Simulation summary

- NiAs-type MoN (P63/mmc): DFT (LDA) density of states within about 0.2 eV of the Fermi level 0.769 states/eV per atom
- BiCu3S3 (R-3), -1.6% biaxial strain in the (0001) plane: DFT-PBE energy relative to the unstrained cell 3.536 meV/atom, mean in-plane stress, positive in tension -2.005 GPa
- monoclinic InSe (C2/m): DFT (LDA) mean electron mass 0.19 m_e; vs expt.: InSe (phase not stated): electron mass 0.143 m_e
- Ti2HfN2O (I4mm): MACE-MPA-0 (machine-learned potential) elastic constant C44 76.26 GPa, Poisson's ratio (Hill average) 0.324, longitudinal speed of sound in a polycrystal 6.829 km/s, transverse speed of sound in a polycrystal 3.486 km/s, elastic Debye temperature 528.5 K
- cadmium aluminum indium telluride CdAlInTe4 (I-4): DFT-PBEsol (remark: doubtful) mean electron mass 0.13 m_e
- scandium aluminum oxide ScAl3O6 (R32), R32-type order, 38% pairs of dissimilar atoms: DFT-PBEsol density 3.963 g/cm³, mean distance to the nearest neighbour 1.888 Å, lattice constant a 4.919 Å, lattice constant c 26.62 Å
- LaBa2SbO6 (R-3), (0001) biaxial strain, ε = +1%: PET-OMat-S (machine-learned potential) energy relative to the unstrained cell 1.963 meV/atom, mean in-plane stress, positive in tension 1.902 GPa
- SbBN2 (P-6m2): rVV10 volume 13.1 Å³/atom